Computed values

Ag2Mg3Y3 (P-62m, no. 189) was studied in r²SCAN, where its real permittivity ε′ at 633 nm equals -7.1 and its ε″(633 nm) equals 15.
Within HSE06, TlPbDyCl6 (P-31c) (remark: 4f levels left out) is found to have a calculated band gap of 4.99 eV.
HfRu3Sc2 (P4/mmm, no. 123) was studied in r²SCAN, where its real permittivity ε′ at 633 nm equals 8.4 and its ε″(633 nm) equals 15.
Cl6Na2RbSc (C2, no. 5) was studied in r2SCAN+rVV10, where its Vzz(Rb) equals -3.28 ×10²¹ V/m², its Rb quadrupolar asymmetry parameter ηQ equals 0.27, its Rb quadrupolar coupling constant CQ (absolute value) equals 10.6 MHz, its highest zero-field quadrupole resonance frequency of the Rb nuclei equals 5.37 MHz, its Vzz(Sc) equals -0.103 ×10²¹ V/m² and its Sc quadrupolar asymmetry parameter ηQ equals 0.04.